1. CaInSn2 (#123): r2SCAN resistivity times mean free path along worst axis 14.3 ×10⁻¹⁶ Ω m²
2. Tb2CuGe6 (Amm2): r2SCAN resistivity times mean free path along worst axis 37.0 ×10⁻¹⁶ Ω m²
3. KGa (#62): r2SCAN resistivity times mean free path along worst axis 419 ×10⁻¹⁶ Ω m²
4. ErNiSn (#62): r2SCAN resistivity times mean free path along worst axis 24.9 ×10⁻¹⁶ Ω m²
5. PdCu2Ga3 (#26): r2SCAN resistivity times mean free path along worst axis 19.7 ×10⁻¹⁶ Ω m²
6. Ca5Pd2Ga (#140): r2SCAN resistivity times mean free path along worst axis 55.8 ×10⁻¹⁶ Ω m²
7. HfNb3V8 (#156): r2SCAN resistivity times mean free path along worst axis 16.3 ×10⁻¹⁶ Ω m²
8. MnFe3Al (#14): r2SCAN resistivity times mean free path along worst axis 14.9 ×10⁻¹⁶ Ω m², spin polarisation of current 86 %
9. Zr2MnZn (#123): r2SCAN resistivity times mean free path along worst axis 34.5 ×10⁻¹⁶ Ω m²
10. GdY2Mg3Pd2Ag (#38): r2SCAN resistivity times mean free path along worst axis 33.5 ×10⁻¹⁶ Ω m²
11. Y6Ge3SeS2 (#12): r2SCAN resistivity times mean free path along worst axis 73.7 ×10⁻¹⁶ Ω m²
12. NiPd4AlP (#123): r2SCAN resistivity times mean free path along worst axis 38.9 ×10⁻¹⁶ Ω m²
13. Ba4AlSi3 (#25): r2SCAN resistivity times mean free path along worst axis 317 ×10⁻¹⁶ Ω m², spin polarisation of current 0.0 %
14. NbIr2Cu (#139): r2SCAN resistivity times mean free path along worst axis 12.1 ×10⁻¹⁶ Ω m²
15. YMg2Pt3 (#123): r2SCAN resistivity times mean free path along worst axis 17.0 ×10⁻¹⁶ Ω m²
16. ScMg2Pt2 (Pmmn): r2SCAN resistivity times mean free path along worst axis 19.7 ×10⁻¹⁶ Ω m²